DFT results

Calculations on the reaction [C6H5N]H* + ZnEt2 → [C6H5N]ZnEt* + C2H6 (ZnEt2 = diethylzinc) at a full inhibitor layer of aniline (bound by aniline → C6H6N* + ½ H2; 4.5 per nm²), less one molecule per cell, on bare TiN(100) surface (slab cell with a surface area of 1.78 nm²) with r²SCAN+rVV10 yield an interatomic distance between the reacting hydrogen and carbon atoms at the transition state of 1.61 Å, an interatomic distance between the reacting zinc and nitrogen atoms at the transition state of 2.23 Å, an interatomic distance between the reacting nitrogen and hydrogen atoms at the transition state of 1.21 Å and an interatomic distance between the reacting zinc and carbon atoms at the transition state of 2.14 Å.

Calculations on tris(methylcyclopentadienyl)yttrium adsorbed on a-HfO2 slab with 6.7 surface OH per nm² (slab cell with a surface area of 1.19 nm²) with transition-state theory on rev-vdW-DF2//r²SCAN+rVV10 (remark: not checked against measurements; crowded by its periodic images; one patch of a glass that a learned potential made) yield an E_a(molecular desorption, 250 °C) in the Arrhenius rate law of 1.22 eV, a log10 of the molecular desorption rate constant in s⁻¹ at 150 °C of 5.2, a log10 of the molecular desorption rate constant in s⁻¹ at 250 °C of 8.0, a log10 of the molecular desorption rate constant in s⁻¹ at 350 °C of 9.9 and a log10 of the molecular desorption rate constant in s⁻¹ at 450 °C of 11.2.